MoPd4Pt5 (space group P4/mmm) was studied in DFT (r2SCAN), where its formation energy equals -0.13 eV per atom.
C12H12N2S2 (space group P21/c) was studied in r²SCAN+rVV10, where its formation energy equals -0.01 eV per atom.
TlCu2ICl2 (space group P2_1/m) was studied in r²SCAN+rVV10, where its formation energy equals -0.69 eV per atom.
Within DFT (r2SCAN), Ba2NpVS6 (space group C2/m) is found to have a formation energy of -1.85 eV per atom.
Fe3Ir (space group I4/mmm) was studied in DFT (r2SCAN), where its formation energy equals -0.02 eV per atom.
C13H9BrN2 (space group P-1) was studied in r²SCAN+rVV10, where its formation energy equals 0.11 eV per atom.
Within r²SCAN+rVV10, Ca8Bi5I (space group I-4) is found to have a formation energy of -1.17 eV per atom.
Within DFT (r2SCAN), Au6SnSb2 (space group Fdd2) is found to have a formation energy of 0.02 eV per atom.